{"formula": "clean MgO(100)", "case": "ligand transfer O* + WOF4 → O-WOF3* + F*, which hands F to a top Mg atom (originally bonded to 5 O), 1.41 nm² cell", "xc": "r²SCAN+rVV10", "remark": "the saddle may be that of another motion", "F-Mg separation at the saddle point (bond formed in the reaction) [Å]": 1.89, "W-O separation at the saddle point (bond formed in the reaction) [Å]": 1.86, "tungsten-fluorine distance in the transition-state geometry, for the bond that breaks [Å]": 3.69, "ν_imag of the transition state (lower bound) [cm^-1]": 109}